| Compound | Symmetry | Case | Theory | Remark | Result |
|---|---|---|---|---|---|
| amorphous InGaZnO_x (In/Ga/Zn molar ratio 3/1/1) | - | In atom (with a share of the trapped electrons; neighbours O at 2.10, 2.16, 2.16, 2.18 and 2.52 Å; nearest metal Ga at 3.19 Å; 2.14 Å from the defect) at an O vacancy (charge 0; the missing O was bonded to 3 In and 1 Ga; nearest metals In at 2.1 Å, In at 2.1 Å, Ga at 2.2 Å, In at 2.4 Å and In at 2.6 Å) | HSE06 on r2SCAN geometries | such values missed their lab check, which had only other elements; a learned potential made the glass; it may ionize in a larger cell | C_Q (e²qQ/h) of ¹¹⁵In -181 MHz; EFG tensor asymmetry 0.71 |
| bare Mo(110) | - | C atom (bonded to 3 H and Si; one of 3 alike) of intact adsorbed SiMe3Cl, coverage 0.89 per nm² | RPBE ΔSCF on r2SCAN+rVV10 geometries | its lab check passed, but had no case like this; at best metastable, as a reacted form is lower | Fermi-referenced C 1s XPS binding energy calibrated to a single measured peak 284.47 eV |
| substitutional Zn on the Sn site in a freestanding puckered SnSe monolayer | - | - | r2SCAN+rVV10 | not checked against measurements | formation energy when neutral (from hcp Zn and α-Sn) -0.14 eV |
| reaction Ir(EtCp)(CO)2(g) + 1/2 O3(g) → Ir(s) + cyclo[C(CHCH3)CHCHCHCH](g) + 2 CO(g) + 1/2 O2(g) + 1/2 H2O(g) | - | - | ωB97M(2) with measured sublimation enthalpies | the same calculation in ωB97M-V missed its lab check | enthalpy of reaction at 298 K 0.60 eV |
| InGaZnO4 | P2/m, No. 10 | Re incorporated on the Ga sublattice, ordered cations, ground-state configuration in each charge state | DD-r2SCAN | not checked against measurements | minimum eigenvalue of the elastic dipole tensor P(q = +4), electron chemical potential at the VBM (positive for a defect that expands the host) 14.1 eV; middle of the three eigenvalues of the elastic dipole P, charge state q = +4, Fermi level pinned at the VBM, P > 0 for expansion 21.4 eV; most positive principal value of the elastic dipole tensor for charge state +4, Fermi level pinned at the VBM (positive for an expansive defect) 34.5 eV |
| GaN | - | Si incorporated on the N sublattice, charge 0, spin 1/2, about C1 symmetry, nucleus: Ga with 4 N at 1.92 to 1.95 Å, 5.0 Å from the atom with the most spin | PBEsol on HSE06 geometries | the isotropic part lacks core polarization | A_iso(⁶⁹Ga) 23.9 MHz; ⁶⁹Ga anisotropic hyperfine parameter b (A∥ = a + 2b) 3.73 MHz |
| amorphous In-Ga oxide (In:Ga = 1:1) | - | Ga atom (bonded to 4 O at 1.80 to 1.89 Å) (the higher in coupling of 2 such), defect-free, quenched sample 4 | r2SCAN with semicore states | such values missed their lab check; a learned potential made the glass | NQCC C_Q for Ga-71 -15.5 MHz |
| Si0.5Ge0.5(100)-(2×1) slab with every dimer atom bonded to a single H | - | etch step (*Ge)2GeF2 + HF(g) + H2O(g) → (*Ge)GeF3 + *GeH + H2O(g) (HF breaking the Ge-Ge back bond, with H2O as the proton's relay; once the site has reacted with 1 HF), cell area 1.22 nm² | rev-vdW-DF2//r2SCAN+rVV10 | not checked against measurements; one random arrangement of the alloy | coadsorption energy of the two molecules before reaction (negative = bound) -0.92 eV; reaction energy from the separated reactants to the separated products 0.02 eV; E(adsorbed products) − E(separated reactants) -0.33 eV; E_des(product) 0.35 eV |
| W2N | I4_1/amd, No. 141 | C randomly substituted for N, concentration 9% on the nitrogen sublattice, 3.1 per 100 sites overall | DFT (PBEsol) | - | typical d_NN(C–C) 4.82 Å; typical shortest C–N distance for each C atom 2.89 Å; typical shortest C–W distance for each C atom 2.09 Å; typical d_NN(N–N) 2.86 Å; typical shortest N–W distance for each N atom 2.10 Å; typical d_NN(W–W) 2.73 Å |
| free pair of neutral antimony and tellurium atoms | - | lowest-energy state found, with respect to the isolated atoms | scalar-relativistic r2SCAN | not checked against measurements | interaction energy at a separation of 0.8 Å 763.7 eV; interaction energy at a separation of 0.9 Å 486.8 eV; interaction energy at a separation of 1 Å 309.6 eV; interaction energy at a separation of 1.1 Å 199.2 eV; interaction energy at a separation of 1.2 Å 130.6 eV; interaction energy at a separation of 1.3 Å 86.99 eV |
| Pca2_1 Hf0.5Zr0.5O2:(Y,Ti) with 6.25% Y and 3.12% Ti on the cation sublattice and 1.56% charge-compensating V_O on the O sublattice | - | zero stress, single Zr15Hf14Y2TiO63 SQS cell, homogeneous polarization switching with polar and spacer layers interchanged | HSE06 on r2SCAN+rVV10 geometries | - | calculated band gap E_g (at the transition state) 4.45 eV |
| gas-phase dissociative ionization e⁻ + SiMeF3 → SiMeF2⁺ + F + 2 e⁻ | - | - | r2SCAN-D4//ωB97X-D3(BJ) | not checked against measurements | thermochemical reaction threshold ΔE(0 K) 14.67 eV |
| 4H-SiC (P63mc) with Bi on 2.08% of the Si sites (1.0×10²¹ cm⁻³) | - | periodic array of neutral dopants, site beside 4 C (quasi-cubic), at the undoped r2SCAN lattice, site symmetry 3m | DFT (r2SCAN) | not checked against measurements; another form is close in energy, and other methods may prefer it | average distance from Bi to its nearest neighbors 2.194 Å; min. NN distance of Bi 2.191 Å; longest Bi nearest-neighbor bond length 2.202 Å; displacement of the Bi atom from its ideal lattice site 0.02 Å; net magnetisation per impurity atom 0.23 μB; average bond length of the replaced host atom before doping 1.885 Å |
| β-Si3N4(0001) with 6.0 × 10¹⁴ cm⁻² OH and 6.0 × 10¹⁴ cm⁻² NH | - | reaction N-H* + Mo(C6H6)2 → N-Mo(C6H6)(C6H6·H)*, supercell area of 1.50 nm² | r2SCAN+rVV10 | this method missed its lab check on barriers; a higher saddle may lie on the way; a lower path may exist; a structure isn't fully relaxed; from a constrained structure, not a true saddle; its electronic state is in doubt; the path was followed in a higher electronic state; the saddle may be that of another motion; the slab has a lower form | E_TS relative to the separated reactants 2.01 eV |
| the gas-phase dissociation AsMe2(SMe) → AsMe(SMe) + CH3 | - | - | B2GP-PLYP-D3(BJ)//ωB97X-D3(BJ) | not checked against measurements | dissociation energy at 0 K 2.50 eV |
| Si(111) with one H on each top Si atom | - | etch step (*Si)GeHF2 → *SiH + GeF2(g) (GeF2 leaving), cell area 1.15 nm² | r2SCAN+rVV10 | - | r(Si-H) at the TS, bond formed 1.93 Å; germanium-hydrogen distance in the transition-state geometry, for the bond that breaks 1.74 Å; germanium-silicon distance in the transition-state geometry, for the bond that breaks 2.41 Å; lower bound on the imaginary frequency of the transition state 345 cm-1 |
| amorphous In2O3 | - | O atom (bonded to 4 In; 3.47 Å from the defect) at interstitial H (charge +1; as a hydroxyl; nearest metals In at 2.5 Å, In at 2.6 Å, In at 2.9 Å, In at 3.1 Å and In at 3.3 Å) | DFT (r2SCAN) | not checked against measurements; a learned potential made the glass; the structure isn't a minimum in HSE06; without the cell's charged background, about 0.2 eV higher per unit of positive charge; with the core hole its sign may differ | initial-state O 1s core-level shift (CLS) from the mean O binding energy in the defect-free film -0.04 eV; O 1s binding energy shift in the initial-state approximation, relative to the same atom without the defect -0.02 eV |
| vacuum-separated Hf0.5Zr0.5O2 (011) slab containing 8 cation planes and constructed from the non-centrosymmetric orthorhombic structure (space group Pca2_1) | - | polar axis c, Hf and Zr in alternate planes, at -1.5% biaxial strain, with 1 × (OH⁻ added on the positive face and H⁺ added on the negative face) per 36 Å² cell | r2SCAN+rVV10 | not checked against measurements; rough, as the bare film leaves this phase | total-energy change per pair of compensating surface charges, relative to the bare film, with H2O consumed (negative if favored) -1.172 eV |
| OH-terminated amorphous SiO2 (4.1 OH nm⁻²) | - | reaction [C5H9O2]* + Ru(EtCp)2 → EtCp* + [C5H9O2]Ru(EtCp) (Ru(EtCp)2 = bis(ethylcyclopentadienyl)ruthenium) at a full inhibitor layer of pivalic acid (bound by tBuCOOH + OH* → C5H9O2* + H2O; 2.8 per nm²), less one molecule per cell,, cell footprint 1.45 nm², gas pressure set to 10 Pa | transition-state theory on rev-vdW-DF2//r2SCAN+rVV10 | not checked against measurements; from a constrained structure, not a true saddle; one patch of a glass that a learned potential made; the slab has a lower form; with estimated vibrations | log k (base 10, k in s⁻¹) for the surface reaction from the adsorbed state at 250 °C -38.7 |
| gas-phase reaction BF3(py) → BF3 + pyridine | - | py: pyridine | CCSD(T)//PBE0-D3(BJ) | - | bond strength as the dissociation enthalpy at T = 298 K 98.1 kJ/mol |
| gas-phase dissociative ionization e⁻ + 2-C5F8 → CF3CCCF2CF2⁺ + F + 2 e⁻ | - | parent molecule: octafluoro-2-pentyne | B2GP-PLYP-D3(BJ)//ωB97X-D3(BJ) | this method's mean absolute error is over its lab check's limit | thermochemical reaction threshold ΔE(0 K) 14.18 eV |
| gas-phase dissociation TeH(tBu)⁺ → Te(tBu)⁺ + H | - | - | ωB97M-V//ωB97X-D3(BJ) | not checked against measurements | 0 K dissociation energy 2.70 eV |
| aqueous cleavage of the Si-O bond of Si(OH)3-OAl(OH)3⁻ (a cluster model of a silicate of Al) by F⁻ | - | 3 additional explicit waters, etchant concentration 1 mol/L, associative mechanism, alternative to the lowest-energy path located | ωB97M-V/SMD//B3LYP-D4 | this method missed its lab check; continuum solvation is poor at so high a charge; the metal has fewer neighbors than in many solids, so may react far more easily than its film; the metal may hold too few waters; forms with a further bridge, which can be much lower, were left out | free energy of activation ΔG_act (25 °C, max. rise from reactants or any prior minimum) 104.6 kJ/mol |
| amorphous InGaZnO_x (In/Ga/Zn molar ratio 3/1/2) | - | O atom (bonded to 4 In; 3.27 Å from the defect) at an O vacancy (charge 0; the missing O was bonded to 3 In and 1 Zn; nearest metals Zn at 1.5 Å, In at 2.0 Å, In at 2.4 Å, In at 2.7 Å and In at 3.4 Å) | LAK on r2SCAN geometries | such values missed their lab check; a learned potential made the glass; includes a lasting rearrangement of the glass | oxygen-17 quadrupolar coupling C_Q -1.42 MHz |
| diamond (111) face with all top-layer carbon atoms singly terminated by hydrogen | - | band of the C-H stretch of CH bonded to three C (5 modes per cell) at the reacting site before the step C-H* + MoO2Cl2 → C-MoO2Cl* + HCl, simulation cell of 0.9 nm² | r2SCAN+rVV10 | not checked against measurements | absolute IR intensity A per cell (E-field perpendicular to the surface) 77 km/mol |
| reactant complex of the gas-phase reaction Ru(C2H5)Cp(CO) + SiF(OH)(OSiH3)2 → RuH(OSiF(OSiH3)2)(C2H5)Cp(CO) | - | singlet; second reactant: a molecular model of a silanol beside a fluoride; surface modeled: silica | ωB97M-V//ωB97X-D3(BJ) | not checked against measurements | ΔH(298 K) relative to separated reactants -42.5 kJ/mol |
| PSG with a 1:8 P:Si atomic ratio (modeled as Si32P4O74) | - | one He atom, in the ring of 12 Si, 1 P and 13 O forming one cell's limiting constriction, whose centre lies 2.22 Å from the nearest atom of the undistorted network, shortest contact 2.33 Å for He···O | r2SCAN+rVV10 | not checked against measurements; the glass is a bond-switching model | energy barrier for permeation from the gas phase to the highest saddle point on the most favourable path through the glass 0.20 eV; E_TS − E_min for diffusion (TS: highest point of the easiest path through the glass, min: lowest-energy site) 0.24 eV; zero-point energy (ZPE) correction to the energy barrier for permeation 0.04 eV |
| Mn_6 on single-layer WS2 | - | best structure from the search, no reaction with the substrate | DFT (PBEsol) | the same calculation in r2SCAN+rVV10 missed its lab check; rests on an intact structure that is metastable against reacting with the surface | energy cost of dividing into two surface-bound clusters with 4 and 2 atoms 2.75 eV |
| Ga-site Sn near the a-SiO2/a-InGaZnO4 interface | - | in the amorphous InGaZnO4, 2.6 Å away from interface 1 | DFT (r2SCAN) | one site in one model; shallow levels aren't counted | thermodynamically stable charge state for all Fermi levels in the gap of amorphous InGaZnO4 1 e |
| SrCd2Ge2 | I4/mmm | r2SCAN structure | r2SCAN + Boltzmann transport with a constant relaxation time | this method missed its lab check on Hall coefficients for a constant mean free path; the mean Hall coefficient's sign depends on the scattering that is assumed | ordinary Hall effect (OHE) coefficient in a weak a-axis magnetic field at 295 K (negative for electrons) 9.28 ×10⁻¹⁰ m³/C; 295 K low-field ordinary Hall coefficient (B along c, electrons negative, holes positive) 4.24 ×10⁻¹⁰ m³/C; directionally averaged low-field Hall coefficient R_0 at T = 295 K 7.60 ×10⁻¹⁰ m³/C |
| dissociation of CH3OH* into CH2OH* and H* on Si-terminated hexagonal MoSi2(10-11) | - | - | harmonic transition-state theory on optB88-vdW//rev-vdW-DF2 | the same calculation in rev-vdW-DF2 missed its lab check on barriers | log10 of the forward rate constant in s⁻¹ at 200 °C -2.4; log10 of the forward rate constant in s⁻¹ at 300 °C 0.1; log10 of the forward rate constant in s⁻¹ at 400 °C 1.8; log10 of the reactive uptake coefficient per gas-surface collision at T = 300 °C -11.3 |
| Ta single atom on suspended monolayer h-BN containing a four-atom vacancy cluster (N + 3 nearest neighbours) | - | - | r2SCAN+rVV10 | this method missed its lab check | E_b at the lowest-energy site, relative to the free atom (positive = bound) 14.38 eV; relative energy of the deepest site (zero: Ta atom in its bulk) -6.07 eV; most favourable site energy, adatom on the perfect sheet taken as zero -13.57 eV |